First-principles data

Within r2SCAN, antimony-site phosphorus (site 2 of 4) in Sb4Te3 (space group R-3m) (1/32 substitution) (remark: doubtful: it includes the strain energy of another functional's geometry) is found to have a substitution energy of 0.88 eV.
Titanium-site molybdenum (site 4 of 4) in HfTi7N8 (space group C2/m) (1/21 substitution) was studied in r2SCAN (remark: doubtful), where its substitution energy equals 3.15 eV.
Within HSE06, copper-site lead in BaCu2GeSe4 (space group P3121) (1/6 substitution) (remark: doubtful: it includes the strain energy of another functional's geometry) is found to have a substitution energy of 1.43 eV.
N substituting for O (next to 4 Lu) in Lu2Ir2O7 (space group Fd-3m) (1 in 28) was studied in vdW-DF (remark: doubtful: it includes the strain energy of another functional's geometry), where its substitution energy equals 4.66 eV.
Tl substituting for In (site 2 of 2) in Rb4In2S5 (space group P-1) (1 in 8) was studied in r2SCAN, where its substitution energy equals 1.50 eV.
Within PBEsol, I substituting for Te in MgZn3Se3Te (space group P3m1) (1 in 4) is found to have a substitution energy of 0.88 eV.
Iron-site molybdenum in FePd3 (space group P63/mmc) (1/6 substitution) was studied in HSE06 (remark: doubtful: it includes the strain energy of another functional's geometry), where its substitution energy equals 0.98 eV.
Within SevenNet-0 (machine-learned potential), hafnium-site iron in Hf2Si (space group I4/mcm) (1/16 substitution) is found to have a substitution energy of 1.98 eV.
Within r2SCAN, germanium-site tungsten in tetragonal MoGe2 (1/18 substitution) is found to have a substitution energy of 2.55 eV.
Within optPBE-vdW, oxygen-site nitrogen (6-fold site) in Sr6NbO8 (space group I4/mmm) (1/16 substitution) is found to have a substitution energy of 3.37 eV.
Gallium-site tin in AuGa2 (space group I4/mmm) ((001)-oriented, in-plane biaxial strain of -1%, 1 of 16 sites doped) was studied in PET-OMAD-S (machine-learned potential), where its substitution energy equals 0.37 eV.
Within HSE06, O substituting for N (site 3 of 3) in B3N2P (space group C222) (1 in 8) (remark: doubtful: it includes the strain energy of another functional's geometry) is found to have a substitution energy of -0.30 eV.
Within r2SCAN, Se substituting for Te in Sc2Pd9Te (space group P4/mmm) (1 in 4) is found to have a substitution energy of 0.51 eV.
Within HSE06, silver-site manganese in AgAlSiSe4 (space group I-4) (1/5 substitution) (remark: doubtful: it includes the strain energy of another functional's geometry) is found to have a substitution energy of 0.50 eV.
Rh substituting for Co in ScHfRuCo (space group F-43m) (1 in 8) was studied in r2SCAN (remark: doubtful: the cells may be in different spin or electronic states, so their differences needn't come from the stated change), where its substitution energy equals -2.40 eV.
Within HSE06, Hf substituting for Mo in Ta7Mo (space group P4/mmm) (1 in 4) is found to have a substitution energy of 0.59 eV.